Simulation summary

Calculations on Ti₂In in P3̄m1, no. 164 with DFT (r2SCAN) yield a D_calc of 6.24 g cm⁻³, an energy relative to competing phases of 11 meV/atom, a cohesive energy Ec of 4.14 eV per atom and a DOS(EF) of 0.57 per eV per atom.
With DFT (r2SCAN), we obtain for Ti₅In₂C₃ in R3̄m, no. 166 a D_calc of 5.98 g cm⁻³, an energy relative to competing phases of 0 meV/atom, a cohesive energy Ec of 5.95 eV per atom and a DOS(EF) of 0.28 per eV per atom.
Calculations on Sn2Te3 in P4/nmm with r2SCAN+rVV10 yield a D_calc of 6.50 g cm⁻³, an energy relative to competing phases of 17 meV/atom, a cohesive energy Ec of 3.11 eV per atom and a DOS(EF) of 0.38 per eV per atom.
With DFT (r2SCAN), we obtain for Cu2CdSnTeSe3 in Cm a D_calc of 5.79 g cm⁻³, an energy relative to competing phases of 19 meV/atom, a cohesive energy Ec of 3.14 eV per atom and a DOS(EF) of 0.00 per eV per atom.
Calculations on In₅P₃Te₃ in Pc, no. 7 with DFT (r2SCAN) yield a D_calc of 5.22 g cm⁻³, an energy relative to competing phases of 16 meV/atom and a cohesive energy Ec of 3.03 eV per atom.
Calculations on Fe₅Ga₃Ge₂ in P4/mmm, no. 123 (NM calculation) with DFT (r2SCAN) yield a D_calc of 9.09 g cm⁻³, a cohesive energy Ec of 3.73 eV per atom and a DOS(EF) of 0.965 per eV per atom.
With DFT (r2SCAN), we obtain for Zr₃CoSi₃ in C2/m, no. 12 a D_calc of 6.00 g cm⁻³, an energy relative to competing phases of -2 meV/atom, a cohesive energy Ec of 6.04 eV per atom and a DOS(EF) of 0.37 per eV per atom.
Calculations on Hf₂TaMn₃ in P3̄m1, no. 164 with DFT (r2SCAN) yield a D_calc of 12.87 g cm⁻³, an energy relative to competing phases of 141 meV/atom, a cohesive energy Ec of 5.07 eV per atom and a DOS(EF) of 0.84 per eV per atom.
Calculations on Sb₃Te₂S in P3̄m1, no. 164 with r2SCAN+rVV10 yield a D_calc of 5.96 g cm⁻³, an energy relative to competing phases of 10 meV/atom, a cohesive energy Ec of 2.90 eV per atom and a DOS(EF) of 0.00 per eV per atom.
With DFT (r2SCAN), we obtain for BiInTeO₆ in P312, no. 149 a D_calc of 7.31 g cm⁻³, an energy relative to competing phases of 29 meV/atom and a cohesive energy Ec of 4.06 eV per atom.
When PdSi (Pnma) is measured, the density is 7.693 g/cm³ (MnP type, X-ray density). Calculations on orthorhombic palladium monosilicide with DFT (r2SCAN) yield a D_calc of 7.56 g cm⁻³, an energy relative to competing phases of 2 meV/atom, a cohesive energy Ec of 4.89 eV per atom and a DOS(EF) of 0.25 per eV per atom.
Calculations on Hg-1212 in P4/mmm, no. 123 with DFT (r2SCAN) yield a D_calc of 6.40 g cm⁻³, an energy relative to competing phases of 0 meV/atom and a cohesive energy Ec of 4.50 eV per atom.